{"formula": "interstitial H in a-InGaZnO4 at a reduced density of 5.24 g/cm³", "case": "168-atom sample no. 1, Fermi level at the conduction band minimum, against ½H2", "xc": "DD-PBE0", "remark": "a learned potential made the glass; not checked against measurements", "minimum formation energy among the sites for charge +1 [eV]": -0.06, "defect formation energy at the lowest-energy site (q = -1, only the hydride counted for q = -1) [eV]": -0.55, "E_form at the most stable site (OH beside 2 trapped e⁻, q = -1) [eV]": -1.23}
{"formula": "Ti–Os pair (neutral atoms, isolated)", "case": "lowest electronic state found, relative to the separate atoms", "xc": "scalar-relativistic PBE0", "remark": "not checked against measurements; lacks spin-orbit coupling, which matters here", "interaction potential at an internuclear distance of 1 Å [eV]": 126.3, "interaction potential at an internuclear distance of 1.1 Å [eV]": 73.06, "interaction potential at an internuclear distance of 1.2 Å [eV]": 40.71, "interaction potential at an internuclear distance of 1.3 Å [eV]": 20.95, "interaction potential at an internuclear distance of 1.4 Å [eV]": 9.114, "interaction potential at an internuclear distance of 1.5 Å [eV]": 2.259}
{"formula": "gas-phase protolysis WH2Cp2 + N2H4 → WH(NH2NH)Cp2 + H2", "xc": "ωB97X-D3(BJ)", "length of the first reactant's tungsten–hydrogen bond undergoing reaction [angstrom]": 1.70, "BO_Mayer(W–H) of the reacting bond in reactant 1": 0.90, "Hirshfeld charge q_W in reactant 1 [e]": 0.17, "second reactant's reacting H–N bond length [angstrom]": 1.02, "MBO of the reacting H–N bond in reactant 2": 0.99}
{"formula": "CH3CCHCCH adsorbed on Mo(321)", "xc": "optB88-vdW//rev-vdW-DF2", "remark": "the same calculation in rev-vdW-DF2 missed its lab check", "E_form using CH4 gas and H2 gas as references [eV]": 2.98}
{"formula": "amorphous HfO2 film surface with an areal OH density of 6.7/nm²", "case": "reaction O-H* + MoO2Cl2 → O-MoO2Cl* + HCl at a full inhibitor layer of acetylacetone (enol) (bound by Hacac + OH* → C5H7O2* + H2O; 3.3 per nm²), 1.19 nm² cell, gas at 10 Pa", "xc": "transition-state theory on r2SCAN+rVV10", "remark": "not checked against measurements; from a constrained structure, not a true saddle; one patch of a glass that a learned potential made; with estimated vibrations", "log₁₀ of the net reaction rate per surface site (s⁻¹) at 250 °C, side reactions ignored": -2.8, "log₁₀ of the net reaction rate per surface site (s⁻¹) at 400 °C, side reactions ignored": -2.4, "log₁₀ of the net reaction rate per surface site (s⁻¹) at 550 °C, side reactions ignored": -2.1}
{"formula": "gas-phase dissociation BMe(NMe2)⁺ → BMe⁺ + NMe2", "xc": "ωB97M-V//ωB97X-D3(BJ)", "remark": "not checked against measurements", "ΔE_diss(0 K) [eV]": 7.28}
{"formula": "4H-silicon carbide", "case": "complex of a vacant carbon site and carbon-site nitrogen, 4H polytype, charge 0, spin 1/2, on the hexagonal site of C and the quasi-cubic site of C, about Cs symmetry, nucleus: C with 4 Si at 1.87 to 2.01 Å, 3.43 Å from the atom with the most spin, mean of 2 alike", "xc": "HSE06", "¹³C hyperfine tensor eigenvalue with the smallest absolute value [MHz]": 31.1, "intermediate-magnitude principal value of the ¹³C hyperfine tensor [MHz]": 31.4, "¹³C hyperfine tensor eigenvalue with the largest absolute value [MHz]": 44.7, "core-polarization contribution to the ¹³C isotropic hyperfine coupling constant [MHz]": -4.38}
{"formula": "gaseous WF5(NH2)", "case": "name: amidopentafluorotungsten", "xc": "ωB97X-D3(BJ)", "energy of zero-point vibrations [eV]": 1.049}
{"formula": "gas-phase dissociative electron attachment e⁻ + HfCpH → HfCp⁻ + H", "xc": "CCSD(T)//ωB97X-D3(BJ)", "remark": "not checked against measurements; a ground state's spin is unsure; a structure keeps a stray imaginary mode; spin-contaminated", "thermodynamic threshold (T = 0 K) [eV]": 2.55}
{"formula": "amorphous indium zinc oxide (2:1 In:Zn) with one O replaced by F", "case": "at an O site originally bonded to In at 2.05 Å, In at 2.10 Å, In at 2.20 Å, In at 2.34 Å", "xc": "r²SCAN", "remark": "a learned potential made the glass; not checked against measurements; one site in one model", "ΔE for filling V_O with ½F2 (q = 0 → +1, E_F = E_CBM, negative if favorable) [eV]": -5.41, "ΔE for filling V_O with ½F2 (q = +2 → +1, E_F = E_CBM, negative if favorable) [eV]": -3.50}
{"formula": "amorphous In-Ga-Zn-O (In:Ga:Zn = 4:1:1)", "case": "O atom (neighbours Zn at 1.91 Å (which has 4 O), In at 2.10 Å (6 O), In at 2.24 Å (5 O), In at 2.36 Å (6 O); 3.84 Å from the defect) at an O vacancy holding one H (charge -1; as H on metal; the missing O was bonded to 2 In and 2 Ga; nearest metals Ga at 1.8 Å, Ga at 2.2 Å, In at 2.3 Å, In at 2.3 Å and Ga at 3.4 Å)", "xc": "LAK on r2SCAN geometries", "remark": "such values missed their lab check; a learned potential made the glass; the structure isn't a minimum in HSE06; it may ionize in a larger cell; metals trap two of the electrons, and in HSE06 such forms are almost never as stable as charge +1", "C_Q(¹⁷O) [MHz]": -4.29, "asymmetry parameter η of the electric field gradient tensor": 0.53}
{"formula": "the gas-phase reaction Ga(CF3)Cl2 → GaCl2 + CF3", "xc": "a collision-limit estimate on r2SCAN-D4//PBE0-D3(BJ)", "remark": "not checked against measurements", "upper limit of log10 k∞ (k∞ in s⁻¹) at 200 °C": -9.7, "upper limit of log10 k∞ (k∞ in s⁻¹) at 300 °C": -4.8, "upper limit of log10 k∞ (k∞ in s⁻¹) at 400 °C": -1.4}
{"formula": "interstitial fluorine at the (112)/[1-10] symmetric tilt boundary in θ-phase CuAl2", "case": "one solute atom per 0.83 nm²", "xc": "r²SCAN", "remark": "not checked against measurements", "E_seg at the most stable site, relative to a bulk CuAl2 interstitial site (negative = bound) [eV]": -0.37}
{"formula": "clean (0001)-oriented α-Al2O3 surface", "case": "C atom (bonded to 3 H and C; 2.7 Å above the adsorbate-free surface's top heavy atom) of intact adsorbed Ru(EtCp)2, coverage 0.73 per nm²", "xc": "r2SCAN+rVV10", "shortest C–H bond length [angstrom]": 1.09, "longest C–H bond [angstrom]": 1.10, "C-C bond distance [angstrom]": 1.53}
{"formula": "antipolar Pbca phase of ZrO2 with Mg substituted on 3.12% of the cation sites and 1.56% of the O sites vacant for charge compensation", "case": "clamped to the polar phase's (001) plane at -1% biaxial strain, in its own lowest orientation, one quasi-random Zr31MgO63 cell", "xc": "PBEsol", "remark": "not checked against measurements", "relative energy (polar Pca2_1 film = 0) [meV per formula unit]": -12.9}
{"formula": "gas-phase reaction SbH2Et → SbH3 + C2H4", "xc": "transition-state theory on CCSD(T)//PBE0-D3(BJ)", "remark": "not checked against measurements", "log10(k∞/s⁻¹) at 200 °C": -13.2, "log10(k∞/s⁻¹) at 300 °C": -8.5, "log10(k∞/s⁻¹) at 400 °C": -5.2}